First-principles data

Mo-substituted rutile GeO2 (P42/mnm) ([Mo] = 2.2×10²¹ cm⁻³, 6.25% of Ge sites), neutral dopants on a regular lattice, r2SCAN cell of the dopant-free crystal, SOC off by r²SCAN (remark: not checked against measurements) -> M_tot per dopant 2 μB, local magnetization on Mo 1.65 μB, mag. moment on the atoms bonded to Mo 0.06 μB
Sb-doped 2H-MoSe2 (P63/mmc, 6.25% of Se sites substituted, 2.0×10²¹ cm⁻³), bulk layered structure, periodically repeated neutral impurities, r2SCAN+rVV10 lattice of the pure host, spin-orbit coupling not included by r²SCAN on r²SCAN+rVV10 geometries (remark: not checked against measurements) -> M_tot per dopant 0.67 μB, local magnetization on Sb 0.10 μB, mag. moment on the atoms bonded to Sb 0.26 μB
V-doped SiGe (F-43m, 7.3×10²⁰ cm⁻³, 3.12% of Ge sites substituted), ordered alloy, neutral dopants in a periodic supercell, undoped r2SCAN lattice parameters, without SOC by LAK on r²SCAN geometries (remark: not checked against measurements) -> M_tot per dopant 2.54 μB, local magnetization on V 2.00 μB, mag. moment on the atoms bonded to V -0.10 μB
BP:O (F-43m, [O] = 2.7×10²¹ cm⁻³, 6.25% of the P sublattice), non-SOC calculation, ordered array of charge-neutral dopants, undoped r2SCAN cell parameters, dopant point group 3m by LAK on r²SCAN geometries (remark: not checked against measurements) -> M_tot per dopant 1 μB, local magnetization on O 0.04 μB, mag. moment on the atoms bonded to O 0.34 μB
germanium-doped c-BN (F-43m) (Ge on 1.56% of N sites, 1.3×10²¹ Ge atoms per cm³), non-SOC calculation, ordered array of charge-neutral dopants, undoped r2SCAN cell parameters, dopant point group 3m by LAK on r²SCAN geometries (remark: not checked against measurements; another form is close in energy, and other methods may prefer it) -> M_tot per dopant 1 μB, local magnetization on Ge 0.33 μB, mag. moment on the atoms bonded to Ge 0.27 μB
InGaZnO4 (R3m) with Te on 11.1% of the Ga sites (1.4×10²¹ cm⁻³), crystal with Ga and Zn in separate layers, periodic array of neutral dopants, at the undoped r2SCAN lattice, site symmetry m, no spin-orbit coupling by LAK on r²SCAN geometries (remark: not checked against measurements; another form is close in energy, and other methods may prefer it) -> M_tot per dopant 1 μB, local magnetization on Te 0.50 μB, mag. moment on the atoms bonded to Te 0.26 μB